Calculated properties

Crystal, Symmetry, System, Functional, Remark, Result
amorphous Ga-Zn oxide (Ga:Zn = 1:1), -, "O atom (bonded to 2 Ga and 1 Zn; 2.53 Å from the defect) at an O vacancy holding one H (charge +1; as H on metal; the missing O was bonded to 1 Ga and 2 Zn; nearest metals Zn at 2.0 Å, Ga at 2.1 Å, Zn at 2.3 Å, Ga at 2.9 Å and Ga at 3.2 Å)", HSE06 on r2SCAN geometries, such values missed their lab check; a learned potential made the glass, C_Q(¹⁷O) 5.84 MHz
an O vacancy with added NH near the interface of amorphous Al2O3 on amorphous InGaZnO4, -, 1.5 Å into the amorphous InGaZnO4 from interface 1, TASK, one site in one model; a metastable level in HSE06; the passivant doesn't stay bonded at the defect; includes a wider rearrangement of the stack; an unsure charge correction; the same calculation in HSE06 missed its lab check, defect level (+5/+4) above EV of a-InGaZnO4 1.44 eV
aqueous equilibrium [Ba(C2H5O7P2)(H2O)6]⁻ ⇌ [Ba(C2H4O7P2)(H2O)4]²⁻ + 2 H2O + H⁺, -, "ligand, in any protonation state: 1-hydroxyethane-1,1-diphosphonate", LC-ωPBE-D3(BJ)/SMD//B3LYP-D4 with no outer waters and a literature proton hydration energy, the same calculation in ωB97M-V/SMD missed its lab check; the method's mean absolute error on like measurements is 4.1 log units, −log Ka at 25 °C 13.2
gas-phase abstraction Ru(cod)(CO)3 + Cl → Ru(cyclo[CH2CH2CHCHCH2CHCHCH])(CO)3 + HCl, -, "cod: 1,5-cyclooctadiene", transition-state theory with Eckart tunneling on PW6B95-D3(BJ)//ωB97X-D3(BJ), "not checked against measurements; in ωB97M-V at 300 °C it's limited by collisions, so only an upper bound; overstated, as the saddle lies below the reactants", log10 k_HPL at 100 °C (k in cm³/molecule/s) -9.4; log10 k_HPL at 200 °C (k in cm³/molecule/s) -9.4; log10 k_HPL at 300 °C (k in cm³/molecule/s) -9.3; log10 k_HPL at 400 °C (k in cm³/molecule/s) -9.3
Al8SbAs7, #216, "fluorine atom occupying an antimony lattice site (F_Sb), chemically ordered alloy", DD-RSH-CAM, -, (+2/0) transition level above the valence band 0.66 eV; (+2/0) transition level below the conduction band 1.12 eV
single Zn atom adsorbed on bare Ge(100) in the p(2×2) asymmetric-dimer reconstruction, -, -, r2SCAN+rVV10, -, "shortest distance to an Ge atom at the transition state of the lowest-barrier hop 2.65 Å; perpendicular height at the transition state for the most favourable hop, referenced to the clean surface's highest atom 1.04 Å; q_Bader(TS), lowest-barrier hop 0.23 e; magnitude of the adatom's Hirshfeld spin moment at the transition state of the lowest-barrier hop 0.00 μ_B"
α-cristobalite SiO2(101) surface with 4.9 single silanol groups per nm², -, "band of the symmetric C-H stretch of CH3 bonded to Si (3 modes per cell) at the reacting site before the step O-SiMe3* + SiCl4 → O-SiCl3* + SiMe3Cl (earlier: SiMe3(NMe2) binds at O-H and loses NMe2 as HNMe2), supercell cross-section 1.6 nm²", HSE06-D3(BJ), -, mean bond distance of the stretching bonds 1.094 Å
cubic BAs, -, "bismuth atom occupying a boron lattice site (Bi_B), μ_tot(q = +1) = 1 μB, μ_tot(q = 0) = 0 μB", DD-r2SCAN, -, (+1/0) donor level above the valence band 1.09 eV; donor ionization energy (+1/0) 0.79 eV
TiAl3, I4/mmm, "Y migration by the vacancy mechanism, on Al's site, paired with a vacancy of Al", DFT (r2SCAN), this method missed its lab check, activation energy of diffusion at a fixed vacancy concentration 1.14 eV
gas-phase protolytic ligand exchange between HfF4 and (CH3)2NNH2 forming Hf(CH3N(CH3)NH)F3 and HF, -, -, collision-limit rate theory on PBE0-D3(BJ)//ωB97X-D3(BJ), "the same calculation in ωB97M-V missed its lab check on rates; no saddle was found, and the real rate may be far lower", upper bound on log10(k∞/cm³ molecule⁻¹ s⁻¹) at 100 °C -17.4; upper bound on log10(k∞/cm³ molecule⁻¹ s⁻¹) at 200 °C -15.9; upper bound on log10(k∞/cm³ molecule⁻¹ s⁻¹) at 300 °C -14.9; upper bound on log10(k∞/cm³ molecule⁻¹ s⁻¹) at 400 °C -14.2
2H-MoTe2, #194, boron atom occupying a molybdenum lattice site (B_Mo), r2SCAN+rVV10, the spin is unsure; a lower state may be missing, N_unpaired (q = -2) 1; B local moment for q = -2 (PAW sphere) 0.00 μ_B
Nb4N3, #139, "silver atom occupying a niobium lattice site (Ag_Nb), lowest-energy inequivalent site", DFT (r2SCAN), not checked against measurements, "Ag impurity formation energy, referenced to bulk Ag and bulk Nb 3.33 eV"
"monoclinic HfO2(001) surface after amination, with 3.8 bridging NH2 per nm² and 3.8 bridging OH per nm²", -, "band of the bend of OH bonded to two Hf (mixed with the rock of CH3 bonded to Si; the lower in wavenumber of 2 such; one mode per cell) at the reacting site after the step N-H* + SiMe3(NMe2) → N-SiMe3* + HNMe2, supercell cross-section 1.1 nm²", r2SCAN+rVV10, the product may have lower forms, band composition (share of the assigned motion) 45 %
SiC, F-43m, "in compression along [111], other stresses relaxed", DFT (r2SCAN), -, transverse strain ε_[1-10] under an applied compressive strain of 24% 5.5 %; transverse strain ε_[1-10] under an applied compressive strain of 26% 6.5 %; transverse strain ε_[1-10] under an applied compressive strain of 28% 8.5 %
InP(110) (clean surface), -, "C atom (bonded to 3 H and N; one of 8 alike) of intact adsorbed Hf(NMe2)4, coverage 0.68 × 10¹⁴ cm⁻²", PBEsol ΔSCF on r2SCAN+rVV10 geometries, "its lab check passed, but had no case like this", "C 1s core-level binding energy (CLBE, from the surface's pre-adsorption vacuum level, aligned to one measured peak) 290.33 eV"
"ZrO2:Ho (Pca2₁, 12.5% cation-site substitution, 3.12% of O sites vacant for charge balance)", -, "fully relaxed Zr28Ho4O62 supercell, one special quasi-random structure", DFT (LDA), a more distorted form of the stress-free polar phase is lower, "mean static dielectric constant at fixed strain 27.0; κ along the long axis a (static, fixed strain) 20.5; κ along b (static, fixed strain) 25.5; clamped static relative permittivity along the polar axis c 34.9"